D022 NbAl3 by PET-OMAD-S (machine-learned potential) -> enthalpy of formation -0.42 eV per atom
Nb2Ir3Ru3 [P-3m1], 2 + 2 superlattice by DFT (r2SCAN) -> enthalpy of formation -0.41 eV per atom
Y3ZrIr4 [P4/mmm] by PET-OMAD-S (machine-learned potential) -> enthalpy of formation -0.78 eV per atom
ordered Hf0.5Ti0.5Ag [P4mm], superlattice, 1/1 stacking by DFT (r2SCAN) -> enthalpy of formation -0.06 eV per atom
Ta2Nb2Mn3Fe [Pmm2], 2 + 2 superlattice by DFT-PBEsol -> enthalpy of formation -0.19 eV per atom
GdLuCu2Si2 [P-3m1], superlattice, 1/1 stacking by SOGGA -> enthalpy of formation -0.71 eV per atom
VWIr4 [P2/m], superlattice, 1/1 stacking by PET-OMAD-S (machine-learned potential) -> enthalpy of formation -0.32 eV per atom
ZrSeTe [P-3m1] by DFT (LDA) (remark: doubtful: it includes the strain energy of another functional's geometry) -> enthalpy of formation -1.10 eV per atom
NaCuZrS3 [Cmcm] by DFT (r2SCAN) -> enthalpy of formation -1.43 eV per atom
ordered Mg0.5Cd0.5Se [I-42d] by BLYP -> enthalpy of formation -1.12 eV per atom
Y4PdAuPb2 [Pm], superlattice, 1/1 stacking by AM05 (remark: doubtful: it includes the strain energy of another functional's geometry) -> enthalpy of formation -0.69 eV per atom
Mn2Pd4SiGe [C2/m], superlattice, 2/2 stacking by DFT (r2SCAN) (remark: doubtful: it includes the strain energy of another functional's geometry) -> enthalpy of formation -0.52 eV per atom
BaSrPb4 [P2/m], 1 + 1 superlattice by PET-OMAD-S (machine-learned potential) (remark: doubtful: it relaxed to a cell whose proportions differ from the given one's by over 8%) -> enthalpy of formation -0.43 eV per atom
Ti3Mn3O [P31m], 1 + 1 superlattice by DFT (r2SCAN) (remark: doubtful: it includes the strain energy of another functional's geometry) -> enthalpy of formation -0.61 eV per atom
WV2Re2Al [Pm], superlattice, 2/2 stacking by r2SCAN+SOC -> enthalpy of formation -0.06 eV per atom
ordered Sr1.5Ca1.5Zn [Pmma], superlattice, 2/2 stacking by SevenNet-l3i5 (machine-learned potential) -> enthalpy of formation -0.09 eV per atom
HfVFeNi [P4mm] by RPA@r2SCAN -> enthalpy of formation -0.16 eV per atom
Ti2CO [P4/mmm] by SevenNet-0 (machine-learned potential) -> enthalpy of formation -1.71 eV per atom
CrC [P63/mmc] by DFT-PBEsol -> enthalpy of formation -0.08 eV per atom
Nb2SiC [P6_3/mmc] by DFT (r2SCAN) -> enthalpy of formation -0.64 eV per atom
HfSc2Cu [P4/mmm] by BEEF-vdW -> enthalpy of formation -0.11 eV per atom
GdYIn2Al4 [P4/mmm], superlattice, 2/2 stacking by DFT-PBEsol -> enthalpy of formation -0.43 eV per atom
Ag3Pt [Pm-3m] by hybrid DFT (HSE06) (remark: doubtful: it includes the strain energy of another functional's geometry) -> enthalpy of formation -0.03 eV per atom
KTiO3 [C2/m] by MACE-MPA-0 (machine-learned potential) -> enthalpy of formation -2.41 eV per atom